Computed values

We ran PET-OMat-S+D3(BJ) (machine-learned potential) on ZnCd6S7 (No. 119) ((110) plane strained biaxially by -2%) and found that its strain energy is 3.280 meV atom⁻¹ and its average in-plane stress (tensile positive) is -1.085 GPa.

We ran GGA-PBEsol on Sn3Si7 (No. 160) ((0001) plane strained biaxially by -2.4%) and found that its strain energy is 13.59 meV atom⁻¹ and its average in-plane stress (tensile positive) is -3.808 GPa.

We ran GGA-PBEsol on Nb5TaAs2P4 (No. 44) ((001) plane strained biaxially by -0.5%) and found that its strain energy is 1.015 meV atom⁻¹ and its average in-plane stress (tensile positive) is -1.894 GPa.

When MoTi3N2 (No. 44) ((001) plane strained biaxially by -3%) is calculated with PET-OMAD-S (machine-learned potential), the strain energy is 31.07 meV atom⁻¹ and the average in-plane stress (tensile positive) is -14.55 GPa.

When ZrHfN2 (No. 187) ((0001) plane strained biaxially by +1.6%) is calculated with PET-OMat-S (machine-learned potential), the strain energy is 10.03 meV atom⁻¹ and the average in-plane stress (tensile positive) is 8.268 GPa.

We ran PET-OMAD-S+D3(BJ) (machine-learned potential) on Ge5SiN8 (No. 166) (uniaxial strain ε = -1.2% along [1-100]) and found that its strain energy is 2.036 meV atom⁻¹ and its uniaxial stress σ (positive in tension) is -5.484 GPa.

When Pb2GeSe3 (P-3m1) (+0.5% biaxial strain in the (10-10) plane) is calculated with MACE-MPA-0 (machine-learned potential), the strain energy is 0.303 meV atom⁻¹ and the average in-plane stress (tensile positive) is 0.356 GPa.

When In2PAs (No. 115) (uniaxial strain ε = +0.75% along [001]) is calculated with GFN1-xTB (tight binding), the strain energy is 0.170 meV atom⁻¹ and the uniaxial stress σ (positive in tension) is 0.277 GPa.

When Pb6S3SeTe2 (No. 10) ((001) plane strained biaxially by +3%) is calculated with GGA-PBE, the strain energy is 10.82 meV atom⁻¹ and the average in-plane stress (tensile positive) is 1.835 GPa.

When SnHfS2Se2 (No. 156) ((0001) plane strained biaxially by +2%) is calculated with optB88-vdW, the strain energy is 7.943 meV atom⁻¹ and the average in-plane stress (tensile positive) is 2.508 GPa.

We ran GFN1-xTB (tight binding) on AlGa3InN5 (No. 8) (uniaxial strain ε = +2% along [100]) and found that its strain energy is 2.379 meV atom⁻¹ and its uniaxial stress σ (positive in tension) is 2.799 GPa.

We ran GGA-PBEsol on Co2MoB4 (No. 71) ((010) plane strained biaxially by +3%) (remark: doubtful) and found that its strain energy is 26.58 meV atom⁻¹.

When GaInTe2 (No. 23) ((100) plane strained biaxially by -1%) is calculated with PET-OMat-S (machine-learned potential), the strain energy is 0.788 meV atom⁻¹ and the average in-plane stress (tensile positive) is -0.401 GPa.

We ran GGA-PBE on Ba2OTe (No. 166) (+1.5% (11-20) biaxial strain, out-of-plane dimension fixed) and found that its strain energy is 3.295 meV atom⁻¹ and its average in-plane stress (tensile positive) is 1.176 GPa.

When beta-tin(IV) nitride (uniaxial strain ε = -1.5% along [0001]) is calculated with PET-MAD-S 1.6 (machine-learned potential), the strain energy is 2.700 meV atom⁻¹ and the uniaxial stress σ (positive in tension) is -3.401 GPa.

We ran SevenNet-l3i5 (machine-learned potential) on SnSi4C5 (No. 156) ((0001) plane strained biaxially by -0.75%) and found that its strain energy is 1.978 meV atom⁻¹ and its average in-plane stress (tensile positive) is -3.674 GPa.